Relaxed structures from a DFT study of these cases:
- an N vacancy with added F near the interface of Si3N4 on Si(001)
- an N vacancy near the interface of Si3N4 on Si(001)

They can include metastable forms and reference structures, such as a clean host or a free molecule. Learned potentials proposed many of the starting structures, and made any amorphous part.

A periodic cell (FH18N71Si163, charge +1, net moment 1 μB), relaxed in r2SCAN:
253
Lattice="11.5491 0 0 0 11.5491 0 0.5542 0.4135 28.1478" pbc="T T T"
N 6.84 3.529 0.013
N 11.38 5.039 0.063
Si 6.582 8.957 0.073
N 6.571 10.645 0.126
H 0.078 6.005 0.244
N 4.028 3.951 0.448
N 4.168 0.238 0.572
Si 9.719 0.469 0.802
Si 9.919 4.551 0.974
Si 9.733 8.468 0.98
Si 2.467 3.485 1.138
Si 5.629 3.803 1.208
Si 2.557 11.536 1.24
Si 2.818 7.735 1.322
Si 5.654 11.424 1.418
Si 5.214 7.832 1.549
Si 9.972 2.371 2.224
Si 2.123 5.675 2.34
Si 9.772 6.383 2.374
Si 5.886 5.805 2.51
Si 9.636 10.209 2.484
Si 5.993 1.925 2.578
Si 2.17 9.647 2.572
Si 2.27 1.821 2.697
Si 5.722 9.68 2.93
Si 8.038 2.161 3.726
Si 0.186 6.05 3.701
Si 0.207 2.144 3.791
Si 7.876 6.044 3.772
Si 0.106 9.882 3.767
Si 3.966 5.766 3.886
Si 7.831 9.844 3.954
Si 4.146 1.927 4.053
Si 3.843 9.729 4.219
Si 0.19 4.102 5.113
Si 7.935 4.073 5.12
Si 0.174 7.92 5.14
Si 0.173 0.218 5.196
Si 7.898 0.265 5.226
Si 7.858 7.879 5.242
Si 4.049 3.921 5.301
Si 3.952 7.693 5.317
Si 4.008 0.116 5.492
Si 9.835 4.045 6.518
Si 9.817 7.845 6.55
Si 9.816 0.168 6.599
Si 2.068 4.019 6.568
Si 6.022 4.017 6.559
Si 2.027 7.834 6.616
Si 5.934 7.826 6.598
Si 2.019 0.19 6.693
Si 6.016 0.174 6.683
Si 9.821 2.135 7.918
Si 9.822 5.933 7.935
Si 9.818 9.752 7.946
Si 2.046 2.139 7.992
Si 5.982 2.131 7.98
Si 2.062 5.918 7.964
Si 5.971 5.914 7.955
Si 5.978 9.742 7.973
Si 2.076 9.753 7.979
Si 4.016 2.134 9.3
Si 7.917 2.125 9.314
Si 4.018 5.936 9.29
Si 7.892 5.919 9.301
Si 11.718 5.912 9.341
Si 7.897 9.712 9.329
Si 4.028 9.758 9.311
Si 11.694 2.131 9.356
Si 11.724 9.727 9.353
Si 4.027 0.166 10.607
Si 7.908 11.7 10.592
Si 11.725 11.702 10.633
Si 4.012 4.047 10.686
Si 7.891 4.04 10.709
Si 11.725 4.041 10.749
Si 4.029 7.826 10.701
Si 7.878 7.786 10.723
Si 11.733 7.797 10.748
Si 5.976 0.184 11.915
Si 2.11 0.18 11.97
Si 5.933 4.05 12.043
Si 9.805 11.642 11.969
Si 2.124 4.049 12.102
Si 9.802 4.04 12.092
Si 9.793 7.743 12.096
Si 2.13 7.806 12.117
Si 5.939 7.801 12.098
Si 9.819 2.031 13.272
Si 5.927 2.081 13.301
Si 9.774 9.713 13.337
Si 2.082 9.821 13.336
Si 5.991 9.839 13.282
Si 2.157 2.077 13.37
Si 2.167 5.906 13.595
Si 5.911 5.881 13.553
Si 9.81 5.884 13.595
Si 7.884 2.013 14.554
Si 11.736 1.997 14.619
Si 4.063 9.971 14.578
Si 7.867 9.74 14.702
Si 11.683 9.707 14.677
Si 4.071 2.114 14.764
Si 7.828 5.832 14.938
Si 11.785 5.891 14.973
Si 4.06 5.893 15.101
Si 4.141 8.175 15.993
Si 11.6 11.64 15.971
Si 7.862 11.726 15.967
Si 7.931 3.737 16.111
Si 11.747 3.789 16.133
Si 3.997 11.768 16.137
Si 7.768 7.862 16.163
Si 11.831 7.92 16.238
Si 4.088 3.744 16.502
Si 1.962 2.732 17.247
H 9.648 9.765 17.171
Si 9.71 0.674 17.332
Si 9.741 8.269 17.32
Si 1.927 11.6 17.342
Si 9.867 3.188 17.352
Si 2.342 8.58 17.388
Si 6.013 11.714 17.403
Si 5.919 8.547 17.499
Si 6.22 3.239 17.664
N 6.075 10.154 18.217
N 2.069 10.109 18.278
N 1.453 1.412 18.387
N 6.246 1.573 18.485
N 2.826 7.388 18.564
N 5.707 7.452 18.848
N 9.9 4.147 18.901
H 6.438 6.747 18.897
H 6.852 10.121 18.891
N 6.745 4.363 18.964
H 11.61 7.395 19.002
N 4.182 5.127 19.434
Si 4.213 6.841 19.401
N 1.336 5.373 19.54
Si 1.421 7.119 19.512
N 11.094 9.855 19.527
Si 9.918 11.143 19.462
F 2.907 2.987 19.589
Si 9.794 8.676 19.628
Si 8.317 4.09 19.672
Si 1.204 10.023 19.802
Si 11.392 4.495 19.853
Si 0.721 1.365 19.988
Si 2.731 4.486 20.087
N 8.716 10.057 20.141
Si 6.454 1.711 20.221
N 10.643 0.861 20.321
Si 5.539 4.402 20.255
H 10.002 1.637 20.46
N 0.516 3.019 20.517
N 7.92 2.584 20.577
N 1.647 8.556 20.579
H 4.047 10.474 20.728
N 5.282 2.82 20.843
N 1.565 11.483 20.788
H 6.232 8.782 20.865
N 9.279 7.745 21.021
N 8.407 5.031 21.119
N 3.915 7.168 21.126
N 10.969 5.135 21.42
N 5.896 0.515 21.465
Si 3.007 8.505 21.604
Si 8.368 9.201 21.627
N 5.743 5.298 21.709
N 6.62 9.177 21.726
N 3.89 10.206 21.712
N 3.019 4.481 21.789
H 6.464 6.003 21.763
Si 9.575 6.156 21.754
Si 11.271 3.481 22.004
Si 8.348 3.556 21.986
Si 4.923 1.817 22.18
Si 4.172 5.786 22.206
Si 2.577 11.515 22.211
N 3.199 1.586 22.296
Si 5.745 10.536 22.288
N 9.828 2.747 22.372
H 11.557 8.757 22.398
Si 2.52 3.135 22.798
H 11.026 11.597 22.8
N 11.33 8.012 23.044
N 2.477 8.261 23.127
N 0.846 3 23.158
N 8.967 9.535 23.25
N 9.291 6.437 23.466
N 8.024 3.793 23.692
N 8.233 0.938 23.844
N 5.446 2.022 23.831
N 2.14 10.904 23.822
N 10.907 11.524 23.811
Si 9.137 2.404 23.899
N 4.18 6.012 23.914
Si 1.173 7.514 23.863
Si 9.847 8.091 23.854
N 1.404 5.861 24.006
N 6.053 10.813 23.982
Si 9.245 11.079 24.186
N 3.099 3.554 24.329
H 0.581 5.363 24.323
H 4.4 7.915 24.349
Si 2.688 9.322 24.436
Si 6.604 0.883 24.451
Si 8.387 5.316 24.491
Si 2.813 5.229 24.739
N 4.326 8.853 24.731
Si 12.01 2.77 24.808
Si 0.804 11.578 24.786
N 7.035 6.295 24.875
Si 5.475 5.67 24.997
N 10.31 2.518 25.059
Si 4.467 2.813 25.066
N 1.425 8.452 25.331
Si 5.602 9.773 25.32
N 1.307 1.519 25.529
N 10.123 8.411 25.566
N 11.969 4.136 25.832
N 5.227 4.168 25.766
N 8.821 10.841 25.857
N 9.11 4.865 26.013
N 11.917 10.729 26.149
N 6.592 1.01 26.184
Si 10.339 3.74 26.232
N 3.931 1.759 26.315
N 6.999 8.845 26.273
Si 11.678 9.05 26.275
Si 6.772 7.078 26.437
Si 8.834 9.229 26.365
N 2.808 5.358 26.47
N 4.76 10.611 26.513
N 5.186 6.545 26.554
Si 2.309 1.741 26.947
Si 8.018 0.397 27.039
Si 5.045 0.662 27.005
H 4.096 10.05 27.031
Si 1.407 4.597 27.134
Si 4.438 5.086 27.061
H 10.357 3.267 27.615
Si 8.577 5.072 27.682
N 7.799 6.581 27.672
Si 12.01 11.094 27.834
N 9.053 1.348 27.888
N 2.044 3.207 27.922
H 3 8.333 28.036
N 11.616 9.262 28.032
N 2.05 11.902 27.991
H 7.74 2.977 28.116
H 8.385 7.307 28.073
N 8.857 9 28.069

A periodic cell (FH18N71Si163, charge +2), relaxed in r2SCAN:
253
Lattice="11.5491 0 0 0 11.5491 0 0.5542 0.4135 28.1478" pbc="T T T"
N 6.835 3.532 0.009
N 11.376 5.04 0.058
Si 6.577 8.961 0.079
N 6.561 10.65 0.119
H 0.075 6.006 0.239
N 4.025 3.949 0.446
N 4.163 0.244 0.568
Si 9.714 0.47 0.8
Si 9.918 4.552 0.975
Si 9.728 8.469 0.983
Si 2.465 3.485 1.14
Si 5.626 3.805 1.207
Si 2.554 11.537 1.24
Si 2.817 7.736 1.324
Si 5.649 11.429 1.415
Si 5.212 7.833 1.553
Si 9.973 2.371 2.222
Si 2.126 5.675 2.343
Si 9.772 6.384 2.375
Si 5.887 5.805 2.51
Si 9.636 10.211 2.486
Si 5.994 1.927 2.577
Si 2.173 9.647 2.574
Si 2.271 1.821 2.699
Si 5.723 9.684 2.928
Si 8.04 2.16 3.725
Si 0.188 6.05 3.702
Si 0.208 2.143 3.791
Si 7.878 6.043 3.773
Si 0.108 9.882 3.767
Si 3.97 5.767 3.89
Si 7.832 9.844 3.955
Si 4.149 1.926 4.054
Si 3.848 9.728 4.222
Si 0.194 4.101 5.112
Si 7.94 4.071 5.119
Si 0.179 7.92 5.14
Si 0.178 0.217 5.196
Si 7.904 0.265 5.226
Si 7.862 7.879 5.242
Si 4.056 3.919 5.302
Si 3.963 7.693 5.324
Si 4.016 0.115 5.494
Si 9.841 4.043 6.516
Si 9.823 7.843 6.549
Si 9.822 0.166 6.599
Si 2.074 4.016 6.566
Si 6.031 4.014 6.56
Si 2.033 7.833 6.616
Si 5.947 7.825 6.609
Si 2.025 0.188 6.691
Si 6.026 0.172 6.686
Si 9.831 2.133 7.916
Si 9.83 5.931 7.933
Si 9.827 9.75 7.945
Si 2.055 2.137 7.989
Si 5.995 2.129 7.983
Si 2.07 5.915 7.961
Si 5.984 5.908 7.96
Si 5.996 9.744 7.985
Si 2.085 9.752 7.979
Si 4.026 2.13 9.296
Si 7.932 2.123 9.317
Si 4.027 5.932 9.287
Si 7.907 5.913 9.308
Si 11.727 5.908 9.336
Si 7.921 9.715 9.347
Si 4.039 9.755 9.311
Si 11.704 2.128 9.353
Si 11.732 9.724 9.352
Si 4.043 0.164 10.603
Si 7.942 0.161 10.612
Si 11.738 11.7 10.63
Si 4.025 4.042 10.681
Si 7.915 4.032 10.719
Si 11.737 4.038 10.745
Si 4.039 7.82 10.698
Si 7.892 7.779 10.731
Si 11.741 7.792 10.742
Si 5.995 0.174 11.908
Si 5.947 4.048 12.036
Si 2.123 11.717 11.961
Si 9.846 11.659 12.003
Si 2.136 4.047 12.093
Si 9.83 4.038 12.109
Si 9.809 7.736 12.1
Si 2.136 7.799 12.109
Si 5.944 7.795 12.098
Si 5.97 2.073 13.282
Si 9.878 2.05 13.331
Si 9.782 9.708 13.335
Si 2.086 9.811 13.328
Si 5.999 9.834 13.282
Si 2.181 2.07 13.351
Si 2.175 5.899 13.589
Si 5.928 5.873 13.55
Si 9.831 5.879 13.609
Si 7.909 2.012 14.56
Si 4.062 9.95 14.57
Si 11.824 1.992 14.691
Si 4.104 2.073 14.714
Si 7.874 9.729 14.697
Si 11.69 9.69 14.669
Si 7.841 5.834 14.937
Si 11.812 5.883 14.99
Si 4.066 5.885 15.083
Si 4.15 8.16 15.995
Si 11.588 11.604 15.985
Si 7.859 11.716 15.955
Si 7.951 3.743 16.105
Si 3.998 11.756 16.123
Si 11.806 3.806 16.237
Si 7.775 7.858 16.165
Si 11.834 7.915 16.242
Si 4.134 3.695 16.434
H 9.654 9.765 17.164
Si 9.695 0.664 17.332
Si 9.744 8.269 17.322
Si 1.918 11.555 17.335
Si 9.869 3.181 17.37
Si 2.346 8.569 17.382
Si 6.015 11.709 17.396
Si 2.034 2.846 17.503
Si 5.928 8.545 17.498
Si 6.242 3.224 17.654
N 6.077 10.155 18.21
N 2.079 10.097 18.282
N 1.486 1.391 18.365
N 6.26 1.566 18.471
N 2.822 7.4 18.575
N 9.875 4.142 18.914
H 6.444 6.767 18.929
N 5.711 7.468 18.859
H 6.849 10.124 18.891
N 6.722 4.363 18.953
H 11.603 7.455 18.982
F 2.764 3.158 19.304
N 4.163 5.155 19.427
Si 4.216 6.868 19.41
N 1.289 5.423 19.539
Si 1.401 7.167 19.51
N 11.091 9.864 19.522
Si 9.906 11.141 19.457
Si 9.79 8.678 19.631
Si 8.287 4.101 19.683
Si 1.198 10.028 19.805
Si 11.361 4.507 19.861
Si 0.712 1.357 19.984
Si 2.692 4.592 20.094
N 8.712 10.058 20.141
Si 6.428 1.707 20.213
Si 5.505 4.388 20.235
N 10.633 0.875 20.293
H 9.995 1.654 20.436
N 0.527 3.027 20.499
N 7.874 2.602 20.589
N 1.643 8.571 20.59
H 4.037 10.472 20.727
N 5.205 2.796 20.782
N 1.555 11.491 20.78
H 6.231 8.793 20.855
N 9.274 7.746 21.019
N 8.392 5.041 21.125
N 3.91 7.17 21.133
N 10.954 5.128 21.428
N 5.879 0.517 21.455
Si 3.004 8.51 21.617
Si 8.362 9.202 21.632
N 5.725 5.263 21.696
N 6.614 9.183 21.72
N 3.878 10.208 21.711
N 3.006 4.467 21.765
H 6.479 5.931 21.771
Si 9.564 6.162 21.764
Si 11.258 3.473 22.002
Si 8.332 3.562 21.994
Si 4.9 1.815 22.166
Si 4.173 5.783 22.208
Si 2.564 11.511 22.216
N 3.177 1.586 22.278
Si 5.739 10.539 22.29
N 9.813 2.74 22.357
H 11.552 8.783 22.432
Si 2.502 3.127 22.794
H 11.019 11.592 22.801
N 11.322 8.009 23.043
N 2.469 8.258 23.133
N 0.833 2.992 23.151
N 8.962 9.535 23.249
N 9.286 6.44 23.471
N 8.021 3.795 23.694
N 8.225 0.938 23.836
N 5.435 2.024 23.811
N 2.129 10.901 23.818
N 10.898 11.524 23.811
Si 9.13 2.4 23.895
N 4.176 6.006 23.908
Si 1.164 7.511 23.868
Si 9.841 8.093 23.862
N 1.399 5.856 23.995
N 6.045 10.816 23.979
Si 9.235 11.079 24.187
N 3.094 3.554 24.313
H 0.58 5.358 24.326
H 4.398 7.916 24.345
Si 6.596 0.887 24.445
Si 2.682 9.319 24.444
Si 8.383 5.318 24.499
Si 2.806 5.227 24.737
N 4.323 8.855 24.727
Si 12.001 2.768 24.808
Si 0.795 11.578 24.789
N 7.029 6.296 24.872
Si 5.471 5.67 24.998
N 10.302 2.521 25.053
Si 4.459 2.813 25.058
N 1.417 8.449 25.334
Si 5.598 9.774 25.322
N 1.302 1.519 25.525
N 10.116 8.415 25.57
N 11.965 4.136 25.827
N 5.219 4.165 25.758
N 8.811 10.844 25.855
N 9.107 4.868 26.015
N 11.912 10.728 26.15
N 6.584 1.017 26.176
Si 10.334 3.741 26.232
N 3.923 1.759 26.305
N 6.991 8.847 26.271
Si 11.671 9.05 26.281
Si 6.765 7.081 26.438
Si 8.825 9.233 26.369
N 2.803 5.355 26.463
N 5.179 6.542 26.549
N 4.749 10.616 26.507
Si 2.304 1.741 26.947
Si 8.011 0.402 27.037
Si 5.038 0.666 27.002
H 4.097 10.051 27.037
Si 1.402 4.596 27.133
Si 4.433 5.082 27.059
H 10.355 3.265 27.613
Si 8.573 5.075 27.685
N 7.795 6.584 27.669
Si 12.006 11.095 27.837
N 9.048 1.349 27.885
N 2.04 3.207 27.921
H 3 8.335 28.037
N 11.611 9.263 28.034
N 2.045 11.903 27.991
H 7.736 2.98 28.114
H 8.376 7.311 28.076
N 8.85 9.005 28.072

A periodic cell (FH18N71Si163), relaxed in r2SCAN:
253
Lattice="11.5491 0 0 0 11.5491 0 0.5542 0.4135 28.1478" pbc="T T T"
N 6.841 3.529 0.012
N 11.38 5.039 0.061
Si 6.581 8.956 0.068
N 6.571 10.644 0.123
H 0.083 6.003 0.248
N 4.028 3.949 0.445
N 4.168 0.239 0.569
Si 9.718 0.469 0.801
Si 9.918 4.554 0.972
Si 9.731 8.468 0.979
Si 2.467 3.485 1.136
Si 5.629 3.803 1.207
Si 2.557 11.536 1.238
Si 2.819 7.736 1.322
Si 5.655 11.423 1.415
Si 5.216 7.834 1.549
Si 9.971 2.372 2.223
Si 2.125 5.676 2.34
Si 9.773 6.383 2.374
Si 5.887 5.805 2.509
Si 9.636 10.209 2.484
Si 5.994 1.926 2.577
Si 2.171 9.648 2.571
Si 2.27 1.822 2.695
Si 5.723 9.682 2.929
Si 8.038 2.162 3.727
Si 0.188 6.051 3.702
Si 0.208 2.146 3.789
Si 7.877 6.045 3.774
Si 0.107 9.883 3.768
Si 3.966 5.768 3.886
Si 7.832 9.845 3.956
Si 4.146 1.929 4.052
Si 3.844 9.731 4.219
Si 0.193 4.102 5.113
Si 7.937 4.073 5.123
Si 0.176 7.921 5.142
Si 0.176 0.22 5.197
Si 7.9 0.266 5.229
Si 7.859 7.88 5.245
Si 4.05 3.921 5.301
Si 3.952 7.696 5.317
Si 4.009 0.119 5.492
Si 9.84 4.045 6.519
Si 9.82 0.17 6.601
Si 2.071 4.02 6.572
Si 6.023 4.018 6.561
Si 2.029 7.836 6.62
Si 5.932 7.828 6.599
Si 9.821 7.845 6.553
Si 2.022 0.192 6.695
Si 6.016 0.177 6.684
Si 9.825 2.137 7.923
Si 9.828 5.932 7.937
Si 9.824 9.755 7.946
Si 2.049 2.14 7.997
Si 5.984 2.134 7.984
Si 2.066 5.92 7.968
Si 5.971 5.917 7.955
Si 5.978 9.745 7.974
Si 2.08 9.756 7.983
Si 4.019 2.136 9.308
Si 7.92 2.128 9.317
Si 4.021 5.936 9.297
Si 7.894 5.919 9.296
Si 11.724 5.913 9.348
Si 7.901 9.717 9.324
Si 4.031 9.763 9.319
Si 11.698 2.132 9.364
Si 11.728 9.73 9.36
Si 4.029 0.17 10.618
Si 7.906 11.701 10.593
Si 11.731 11.704 10.643
Si 4.014 4.048 10.697
Si 7.891 4.046 10.711
Si 4.036 7.828 10.706
Si 7.889 7.789 10.71
Si 11.733 4.042 10.759
Si 11.743 7.8 10.754
Si 5.98 0.193 11.925
Si 2.114 0.189 11.988
Si 9.802 11.647 11.967
Si 2.13 4.046 12.12
Si 5.938 4.048 12.053
Si 9.8 4.046 12.089
Si 9.796 7.746 12.092
Si 2.14 7.807 12.128
Si 5.958 7.8 12.087
Si 9.815 2.037 13.263
Si 5.909 2.083 13.324
Si 9.782 9.716 13.333
Si 2.099 9.823 13.346
Si 6.007 9.834 13.272
Si 2.155 2.079 13.403
Si 5.918 5.89 13.549
Si 2.179 5.91 13.611
Si 9.82 5.89 13.592
Si 7.883 2.015 14.551
Si 11.719 2.024 14.628
Si 4.093 9.968 14.579
Si 7.876 9.747 14.703
Si 11.689 9.721 14.677
Si 4.057 2.121 14.814
Si 7.835 5.829 14.934
Si 11.784 5.893 14.98
Si 4.084 5.89 15.113
Si 4.146 8.176 15.993
Si 7.882 11.734 15.974
Si 11.628 11.657 15.963
Si 7.938 3.734 16.114
Si 4.006 11.745 16.142
Si 11.775 3.804 16.152
Si 7.773 7.861 16.158
Si 11.842 7.93 16.233
Si 4.054 3.778 16.542
Si 1.969 2.56 17.115
H 9.648 9.769 17.181
Si 9.739 0.685 17.332
Si 9.881 3.198 17.342
Si 9.748 8.272 17.312
Si 1.946 11.62 17.34
Si 2.35 8.597 17.393
Si 6.023 11.709 17.394
Si 5.924 8.547 17.497
Si 6.208 3.252 17.648
N 6.092 10.151 18.218
N 2.073 10.11 18.296
N 1.41 1.376 18.433
N 6.242 1.574 18.479
N 2.828 7.389 18.564
N 5.71 7.449 18.849
N 9.898 4.148 18.902
H 6.432 6.733 18.884
H 6.874 10.117 18.886
N 6.745 4.365 18.966
H 11.611 7.39 18.995
N 4.182 5.127 19.439
Si 4.213 6.841 19.398
N 1.335 5.367 19.54
Si 1.42 7.111 19.504
N 11.091 9.853 19.538
Si 9.918 11.146 19.469
F 2.899 2.974 19.59
Si 9.793 8.677 19.62
Si 8.316 4.088 19.666
Si 11.392 4.486 19.848
Si 1.204 10.018 19.806
Si 0.698 1.349 20.009
Si 2.728 4.471 20.07
N 8.709 10.053 20.135
Si 6.449 1.711 20.208
Si 5.538 4.399 20.25
N 10.622 0.84 20.38
H 9.98 1.616 20.515
N 0.5 3.012 20.527
N 7.914 2.583 20.581
N 1.638 8.542 20.587
H 4.038 10.471 20.731
N 5.277 2.817 20.841
N 1.547 11.464 20.821
H 6.232 8.776 20.864
N 9.281 7.746 21.022
N 8.402 5.032 21.118
N 3.921 7.168 21.128
N 10.967 5.138 21.419
N 5.893 0.513 21.463
Si 3.003 8.498 21.602
Si 8.367 9.2 21.619
N 5.743 5.287 21.713
Si 9.572 6.153 21.747
N 6.618 9.172 21.726
N 3.888 10.201 21.715
N 3.014 4.476 21.782
H 6.453 6.005 21.754
Si 11.264 3.486 22.004
Si 8.338 3.559 21.984
Si 4.918 1.813 22.173
Si 4.167 5.778 22.197
Si 2.572 11.507 22.217
N 3.196 1.58 22.301
Si 5.74 10.534 22.28
N 9.82 2.758 22.38
H 11.556 8.72 22.356
Si 2.514 3.132 22.79
H 11.027 11.598 22.798
N 11.332 8.019 23.051
N 2.479 8.261 23.131
N 0.84 3.003 23.161
N 8.963 9.537 23.248
N 9.287 6.439 23.463
N 8.013 3.795 23.696
N 8.231 0.939 23.845
N 5.443 2.019 23.828
Si 9.844 8.094 23.847
N 2.146 10.902 23.837
N 10.907 11.525 23.811
Si 9.129 2.409 23.9
N 4.177 6.008 23.91
Si 1.173 7.515 23.863
N 1.402 5.862 24.005
N 6.051 10.81 23.979
Si 9.245 11.079 24.18
N 3.095 3.551 24.325
H 0.575 5.359 24.3
H 4.4 7.913 24.347
Si 6.601 0.881 24.445
Si 2.688 9.32 24.44
Si 8.384 5.318 24.486
Si 2.81 5.225 24.733
N 4.325 8.848 24.739
Si 12.004 2.768 24.807
Si 0.804 11.575 24.786
N 7.031 6.296 24.875
Si 5.472 5.668 24.991
N 10.303 2.517 25.062
Si 4.463 2.811 25.059
N 1.426 8.448 25.337
Si 5.601 9.773 25.316
N 1.3 1.519 25.532
N 10.122 8.409 25.564
N 11.964 4.134 25.834
N 5.224 4.165 25.762
N 8.82 10.84 25.855
N 9.108 4.87 26.012
N 11.913 10.727 26.149
N 6.591 1.009 26.18
Si 10.335 3.742 26.23
N 3.929 1.758 26.312
N 6.997 8.844 26.273
Si 11.676 9.048 26.273
Si 6.768 7.076 26.434
Si 8.834 9.228 26.361
N 2.806 5.355 26.466
N 4.761 10.611 26.513
N 5.182 6.541 26.551
Si 2.307 1.74 26.944
Si 5.044 0.663 27.002
H 4.095 10.05 27.028
Si 8.017 11.944 27.035
Si 1.405 4.596 27.131
Si 4.436 5.082 27.056
H 10.349 3.272 27.615
Si 8.575 5.074 27.679
N 7.793 6.581 27.672
Si 12.009 11.093 27.833
N 9.05 1.346 27.887
N 2.042 3.206 27.921
H 3.001 8.334 28.035
N 11.615 9.26 28.032
N 2.049 11.902 27.99
H 7.742 2.977 28.116
H 8.38 7.307 28.071
N 8.856 8.999 28.066
